First-principles data

Within GAM, MgScS2 in R-3m is found to have a density of states N(E) averaged over approximately E_F ± 0.4 eV of 0.472 states/eV per atom. Within vdW-DF2, a cobalt substitutional on tin in cubic niobium-tin (1 in 8) is found to have a density of states N(E) averaged over approximately E_F ± 0.4 eV of 1.235 states/eV per atom. Within HISS, the (010) surface plane of WV₂IrO₈ in Imm2 (9.9 Å film) (remark: doubtful: this k-mesh is coarse for a metal) is found to have an electron work function of 5.87 eV. Within DFT-PBEsol, a slab cut parallel to the (100) plane of ordered Hf₀.₅Ti₀.₅C (about 10 Å thick ({110} on the underlying cubic axes), with Mo for the outermost Ti) is found to have a density of states N(E) averaged over approximately E_F ± 0.2 eV of 0.448 states/eV per atom. A 2D sheet of SbTeCl in P3m1 (2 layers) was studied in rVV10, where its hole eff. mass (directional harmonic avg.) equals 1.160 m_0. The (001) surface plane of monoclinic germanium dioxide in P2₁/c (7.0 Å film) was studied in DFT-PBEsol, where its calculated electronic band gap equals 2.18 eV. Measurements on bulk GeO2 (amorphous) find an optical gap of 5.6 eV (absorption edge, fused glass). The (110) surface plane of ZrRuFeSn in F4̄3m (4.4 Å film) was studied in DFT-r2SCAN, where its magnetic moment equals 0.46 μB per atom. Within DFT-HSE06, the (101) surface plane of LaRhAsF in P4/nmm (10.9 Å film) is found to have a calculated electronic band gap of 0.00 eV. Within DFT (LDA), the (110) surface of InTaO3 in C2/m (12.5 Å film) is found to have an electron affinity (EA) of 4.08 eV. Within PET-OMAD-S (machine-learned potential), the (001) surface of MgScGa in Pnma (4.1 Å film) is found to have an E_surf of 1.20 J/m^2. Within r²SCAN+rVV10, a neutral Co-on-Ir antisite in W6IrCo in Pm-3 (32-atom cell) is found to have a density of states N(E) averaged over approximately E_F ± 0.4 eV of 0.847 states/eV per atom, a spin polarization near E_F of -11.77 %, a total spin moment m_s of the cell of 11.75 μB and a maximum site-projected spin moment of 1.693 μB. Within DFT-HSE06, the (110) surface plane of Hf₃Au₅ in P4/mmm (12.4 Å film) is found to have a density of states N(E) averaged over approximately E_F ± 0.2 eV of 0.350 states/eV per atom. The (110) surface plane of CoVO₄ in Cmcm (13.5 Å film) was studied in DFT-r2SCAN, where its E_surf equals 2.17 J/m^2. A carbon substitutional on nitrogen (next to 2 Ga and 4 Sc) in Sc₂InGaN₄ in Pmmm (1 in 16) was studied in DFT-HSE06, where its calculated largest gap near E_F equals 1.105 eV and its calculated E_gap (HOMO-LUMO) equals 0.000 eV. RuCuO4 in Pnc2 was studied in DFT-PBEsol, where its density of states N(E) averaged over approximately E_F ± 0.4 eV equals 0.581 states/eV per atom. Within DFT-PBEsol, a neutral silicon vacancy in YbRu₂Si₂ in I4/mmm (25-atom cell) (remark: doubtful: the average over energy may be far from the value at the Fermi level itself, and can even change the other way) is found to have a density of states N(E) averaged over approximately E_F ± 0.4 eV of 3.167 states/eV per atom. A vanadium substitutional on tantalum (site 2 of 2) in Ta₂WMoN₄ in P2/m (1 in 8) was studied in DFT-r2SCAN, where its lattice parameter a equals 4.920 Å, its unit-cell parameter b equals 2.894 Å, its unit-cell edge length c equals 5.761 Å, its average bond length at the dopant site (6 nearest neighbors) equals 2.162 Å and its relative change in volume per atom equals -1.140 %. A carbon substitutional on oxygen (next to 2 Ga and 1 Ir) in IrGaO₄ in I4₁md (6.25% C) was studied in DFT-r2SCAN, where its density of states N(E) averaged over approximately E_F ± 0.4 eV equals 0.351 states/eV per atom. The (101) surface of BaAl2Te4 in P4/nbm (10.5 Å film) was studied in DFT-PBEsol, where its E_surf equals 0.49 J/m^2. Within DFT-r2SCAN, neutral interstitial magnesium in BaMg₉Al₃ in P1̄ (26-atom cell) is found to have a density of states N(E) averaged over approximately E_F ± 0.4 eV of 0.357 states/eV per atom. Y₄AgAl₃ in P4/mmm was studied in PET-MAD-S 1.6 (machine-learned potential), where its bulk modulus K equals 62 GPa. Within LAK, a neutral Se vacancy (site 3 of 5) in ZrPt3Se5Te3 in P3m1 (36-atom cell) is found to have a density of states N(E) averaged over approximately E_F ± 0.4 eV of 0.321 states/eV per atom. The (110) surface of Y5Ir4Ni in P4/mmm (4.7 Å film) was studied in BLYP (remark: doubtful: it includes the strain energy of another functional's geometry), where its E_surf equals 0.96 J/m^2. Within vdW-DF-cx, ordered Mg₀.₂Cd₀.₈Se in Cm is found to have a hole eff. mass (directional harmonic avg.) of 0.262 m_0. Within DFT-PBEsol, an oxygen substitutional on fluorine in RaFAt in P4/nmm (1 in 8) is found to have a substitution energy E_sub of 3.52 eV. A ruthenium substitutional on iridium in tetragonal VIr (1 in 16) was studied in DFT-r2SCAN, where its lattice parameter a equals 2.744 Å, its unit-cell edge length c equals 3.623 Å and its relative change in volume per atom equals -0.043 %. Within vdW-DF3-opt1, the (112̄0) surface plane of YScAl₂N₄ in R3m (4.7 Å film) is found to have an electron affinity (EA) of 2.86 eV. The (001) surface of FeNb2O6 in C2/m (11.9 Å film) was studied in DFT-r2SCAN, where its E_surf equals 1.06 J/m^2. NiCuSn₂ in P3̄m1 was studied in BLYP, where its density of states N(E) averaged over approximately E_F ± 0.4 eV equals 0.406 states/eV per atom. Within DFT-PBEsol, the (110) surface of VCrRuGa in F-43m (8.4 Å film) (remark: doubtful) is found to have a ⟨d_NN⟩ of 2.452 Å, a slab thickness between the outermost nuclei of 6.817 Å and a minimum atomic pair distance r_min of 2.281 Å. Within PET-OMat-S+D3(BJ) (machine-learned potential), In₂SnSe in I4̄2d is found to have a V/N of 33.1 Å³ per atom. Within DFT-r2SCAN, a bismuth substitutional on antimony (site 1 of 3) in In₅GaP₃Sb₃ in P3m1 (1 in 9) is found to have a lattice parameter a of 4.356 Å, a unit-cell edge length c of 21.50 Å, an average bond length at the dopant site (4 nearest neighbors) of 2.839 Å and a relative change in volume per atom of 0.486 %.